First-principles data

## majindeite (Mg2Mo3O8)
DFT-r2SCAN results
mean static permittivity: 11.4
mean polar phonon: 74 meV
mean phonon: 52 meV

## AgIn3P2Se2 in #115
DFT-r2SCAN results
mean static permittivity: 12.0
mean polar phonon: 31 meV
mean phonon: 20 meV

## GaAl3Sb4 in P-43m
DFT-r2SCAN results
mean static permittivity: 12.5
mean polar phonon: 36 meV
mean phonon: 23 meV

## Ba3(BO3)As in P63/mmc
DFT-r2SCAN results
mean static permittivity: 14.2
mean polar phonon: 32 meV
mean phonon: 39 meV

## wurtzite-stannite Cu2ZnSiSe4
DFT-r2SCAN results
mean static permittivity: 10.1
mean polar phonon: 29 meV
mean phonon: 21 meV

## wurtz-stannite Ag2CdSiS4
DFT-r2SCAN results
mean static permittivity: 8.9
mean polar phonon: 31 meV
mean phonon: 25 meV

## zinc vanadium oxide Zn3V2O8 in #15
DFT-r2SCAN results
mean static permittivity: 10.8
mean polar phonon: 53 meV
mean phonon: 47 meV

## yttrium aluminum nitride YAl7N8 in #8
DFT-r2SCAN results
mean static permittivity: 9.3
mean polar phonon: 102 meV
mean phonon: 61 meV

## ordered Ga0.25Al0.75N in #31
DFT-r2SCAN results
mean static permittivity: 8.5
mean polar phonon: 106 meV
mean phonon: 63 meV

## copper tantalum telluride Cu3TaTe4 in #215
DFT-r2SCAN results
mean static permittivity: 9.2
mean polar phonon: 18 meV
mean phonon: 16 meV

## lithium niobite (LiNbO2)
DFT-r2SCAN results
mean static permittivity: 14.3
mean polar phonon: 66 meV
mean phonon: 49 meV

## double perovskite Ba2ZnWO6
DFT-r2SCAN results
mean static permittivity: 29.3
mean polar phonon: 64 meV
mean phonon: 37 meV
experiment: static permittivity 28.1 (ceramic, at 8 GHz, sintered at 1340 C)

## ordered In0.75Al0.25As in #215
DFT-r2SCAN results
mean static permittivity: 13.6
mean polar phonon: 30 meV
mean phonon: 21 meV

## ordered Mg0.75Zn0.25Se in #215
DFT-r2SCAN results
mean static permittivity: 7.3
mean polar phonon: 38 meV
mean phonon: 23 meV

## CuAu-ordered InGaP2 in P-4m2
DFT-r2SCAN results
mean static permittivity: 12.3
mean polar phonon: 44 meV
mean phonon: 28 meV

## chalcopyrite CuAlTe2
DFT-r2SCAN results
mean static permittivity: 10.1
mean polar phonon: 36 meV
mean phonon: 20 meV

## Ba2GeSe4 in #11
DFT-r2SCAN results
mean static permittivity: 15.4
mean polar phonon: 15 meV
mean phonon: 15 meV

## strontium zinc oxide SrZn2O3 in #71
DFT-r2SCAN results
mean static permittivity: 21.8
mean polar phonon: 55 meV
mean phonon: 33 meV

## copper gallium aluminum selenide Cu3GaAl2Se6 in #5
DFT-r2SCAN results
mean static permittivity: 9.7
mean polar phonon: 36 meV
mean phonon: 22 meV

## MgInF5 in C2/c
DFT-r2SCAN results
mean static permittivity: 7.0
mean polar phonon: 48 meV
mean phonon: 36 meV

## magnesium boride MgB4 in #62
DFT-r2SCAN results
mean static permittivity: 22.1
mean polar phonon: 34 meV
mean phonon: 74 meV

## strontium zinc oxide SrZnO2 in #62
DFT-r2SCAN results
mean static permittivity: 13.0
mean polar phonon: 58 meV
mean phonon: 34 meV

## Ga4SiO8 in C2/m
DFT-r2SCAN results
mean static permittivity: 10.4
mean polar phonon: 80 meV
mean phonon: 54 meV

## orthorhombic BaGeO3
DFT-r2SCAN results
mean static permittivity: 11.1
mean polar phonon: 41 meV
mean phonon: 41 meV

## magnesium molybdenum oxide Mg3MoO6 in #146
DFT-r2SCAN results
mean static permittivity: 17.0
mean polar phonon: 82 meV
mean phonon: 49 meV

## fluorite CaF2
DFT-r2SCAN results
mean static permittivity: 6.9
mean polar phonon: 59 meV
mean phonon: 33 meV
experiment: static permittivity 6.76 (fluorite, at 1 MHz)

## BeCdGe2As4 in #82
DFT-r2SCAN results
mean static permittivity: 14.7
mean polar phonon: 32 meV
mean phonon: 25 meV

## copper magnesium gallium selenide CuMg2GaSe4 in #121
DFT-r2SCAN results
mean static permittivity: 8.5
mean polar phonon: 36 meV
mean phonon: 21 meV

## CuAu-I ordered In0.5Ga0.5As in #115
DFT-r2SCAN results
mean static permittivity: 15.1
mean polar phonon: 31 meV
mean phonon: 20 meV

## beta-Ca2SiO4 in #14
DFT-r2SCAN results
mean static permittivity: 12.1
mean polar phonon: 63 meV
mean phonon: 50 meV

## ordered GaSb0.75As0.25 in #121
DFT-r2SCAN results
mean static permittivity: 15.9
mean polar phonon: 30 meV
mean phonon: 19 meV
experiment: GaSb0.75As0.25 (alloy): static permittivity 13.6 (film, 77 K, spectral thermal emittance)

## PtGeSe in #29
DFT-r2SCAN results
mean static permittivity: 24.4
mean polar phonon: 26 meV
mean phonon: 22 meV